First-principles data

compound & symmetry & case & functional & result \\
\hline
CsAuSe$_2$S & C2/c & Au-197 Moessbauer spectrometry & r2SCAN+rVV10 & ΔE$_Q$(Au) -5.16 mm/s; electric field gradient V$_{zz}$ at Au -48.6 ×10²¹ V/m²; η$_Q$(Au) 0.07 \\
Zr2Cu3AuAl2 & P3m1 & 197Au Mössbauer spectrum & r²SCAN & ΔE$_Q$(Au) -0.44 mm/s; electric field gradient V$_{zz}$ at Au -4.17 ×10²¹ V/m²; η$_Q$(Au) 0.00 \\
Ba$_8$Au$_2$S & C2/m & Au-197 Moessbauer spectrometry & r²SCAN & ΔE$_Q$(Au) -0.66 mm/s; electric field gradient V$_{zz}$ at Au -6.17 ×10²¹ V/m²; η$_Q$(Au) 0.22 \\
Na2MnIr2S6 & C2/m & 193Ir Mössbauer spectrum & r²SCAN & ΔE$_Q$(Ir) 1.10 mm/s; electric field gradient V$_{zz}$ at Ir 7.06 ×10²¹ V/m²; η$_Q$(Ir) 0.28 \\
Sc3Au2 & P4/mbm & 197Au Mössbauer spectrum & r²SCAN & ΔE$_Q$(Au) 3.26 mm/s; electric field gradient V$_{zz}$ at Au 30.7 ×10²¹ V/m²; η$_Q$(Au) 0.06 \\
Sc$_2$MgAu & P4/mmm & Au-197 Moessbauer spectrometry & r²SCAN & ΔE$_Q$(Au) 2.16 mm/s; electric field gradient V$_{zz}$ at Au 20.3 ×10²¹ V/m²; η$_Q$(Au) 0.00 \\
Ni2AuAl & Pmmn & 197Au Mössbauer spectrum & r²SCAN & ΔE$_Q$(Au) 0.62 mm/s; electric field gradient V$_{zz}$ at Au 5.65 ×10²¹ V/m²; η$_Q$(Au) 0.51 \\
Sr$_2$Au$_4$In$_2$Ga & I4/mmm & Au-197 Moessbauer spectrometry & r²SCAN & ΔE$_Q$(Au) -2.42 mm/s; electric field gradient V$_{zz}$ at Au -22.3 ×10²¹ V/m²; η$_Q$(Au) 0.37 \\
AgCuIrF$_6$ & P4$_2$nm & Ir-193 Moessbauer spectrometry & r²SCAN & ΔE$_Q$(Ir) -2.07 mm/s; electric field gradient V$_{zz}$ at Ir -12.4 ×10²¹ V/m²; η$_Q$(Ir) 0.70 \\
Co$_4$NiIr$_4$ & I4/mmm & Ir-193 Moessbauer spectrometry & r²SCAN & ΔE$_Q$(Ir) -1.00 mm/s; electric field gradient V$_{zz}$ at Ir -6.42 ×10²¹ V/m²; η$_Q$(Ir) 0.23 \\
V$_{12}$IrAl$_3$ & Pmmm & Ir-193 Moessbauer spectrometry & r²SCAN & ΔE$_Q$(Ir) -0.31 mm/s; electric field gradient V$_{zz}$ at Ir -1.96 ×10²¹ V/m²; η$_Q$(Ir) 0.25 \\
Ni$_3$Rh$_3$Ir$_2$ & C2/m & Ir-193 Moessbauer spectrometry & r²SCAN & ΔE$_Q$(Ir) 0.94 mm/s; electric field gradient V$_{zz}$ at Ir 5.32 ×10²¹ V/m²; η$_Q$(Ir) 0.99 \\
BaAuZn$_{11}$ & C2/m & Au-197 Moessbauer spectrometry & r²SCAN & ΔE$_Q$(Au) -0.42 mm/s; electric field gradient V$_{zz}$ at Au -3.96 ×10²¹ V/m²; η$_Q$(Au) 0.05 \\
MnAu$_2$F$_8$ & P$\bar{1}$ & Au-197 Moessbauer spectrometry & r2SCAN+rVV10 & ΔE$_Q$(Au) -2.25 mm/s; electric field gradient V$_{zz}$ at Au -19.9 ×10²¹ V/m²; η$_Q$(Au) 0.62 \\
K$_3$IrO$_4$ & I4/mmm & Ir-193 Moessbauer spectrometry & r²SCAN & ΔE$_Q$(Ir) 4.12 mm/s; electric field gradient V$_{zz}$ at Ir 26.7 ×10²¹ V/m²; η$_Q$(Ir) 0.00 \\
SrAu$_2$(SO$_4$)$_4$ & Fddd & Au-197 Moessbauer spectrometry & r²SCAN & ΔE$_Q$(Au) 0.83 mm/s; electric field gradient V$_{zz}$ at Au 7.55 ×10²¹ V/m²; η$_Q$(Au) 0.45 \\
BaIr$_2$F$_{12}$ & P$\bar{1}$ & Ir-193 Moessbauer spectrometry & r2SCAN+rVV10 & ΔE$_Q$(Ir) 6.38 mm/s; electric field gradient V$_{zz}$ at Ir 41.4 ×10²¹ V/m²; η$_Q$(Ir) 0.06 \\
BaAu2F8 & I422 & 197Au Mössbauer spectrum & r²SCAN & ΔE$_Q$(Au) -2.22 mm/s; electric field gradient V$_{zz}$ at Au -20.9 ×10²¹ V/m²; η$_Q$(Au) 0.00 \\
Ba$_3$AuAs & C2/m & Au-197 Moessbauer spectrometry & r2SCAN+rVV10 & ΔE$_Q$(Au) 1.37 mm/s; electric field gradient V$_{zz}$ at Au 13.0 ×10²¹ V/m²; η$_Q$(Au) 0.01 \\
CaLuAuTe$_3$ & P2$_1$/m & Au-197 Moessbauer spectrometry & r2SCAN+rVV10 & ΔE$_Q$(Au) 1.25 mm/s; electric field gradient V$_{zz}$ at Au 11.1 ×10²¹ V/m²; η$_Q$(Au) 0.58 \\
Sr2Pd3Au & R-3m & 197Au Mössbauer spectrum & r²SCAN & ΔE$_Q$(Au) -3.47 mm/s; electric field gradient V$_{zz}$ at Au -32.7 ×10²¹ V/m²; η$_Q$(Au) 0.00 \\
AgBiAuTe3 & P21/m & 197Au Mössbauer spectrum & r2SCAN+rVV10 & ΔE$_Q$(Au) 3.32 mm/s; electric field gradient V$_{zz}$ at Au 27.4 ×10²¹ V/m²; η$_Q$(Au) 0.96 \\
Pd$_2$Au$_2$Zn$_3$ & C2/m & Au-197 Moessbauer spectrometry & r²SCAN & ΔE$_Q$(Au) 2.23 mm/s; electric field gradient V$_{zz}$ at Au 21.0 ×10²¹ V/m²; η$_Q$(Au) 0.03 \\
Pt$_3$IrTe$_8$ & C2/m & Ir-193 Moessbauer spectrometry & r2SCAN+rVV10 & ΔE$_Q$(Ir) 1.71 mm/s; electric field gradient V$_{zz}$ at Ir 11.0 ×10²¹ V/m²; η$_Q$(Ir) 0.19 \\